Mo (bcc) sigma-5 (310)[001] symmetric tilt boundary containing S, solute coverage of one atom per 0.78 nm²
functional: r²SCAN
remark: this method missed its lab check
segregation energy from a substitutional site in bulk Mo (negative if bound) (most stable site): -2.25 eV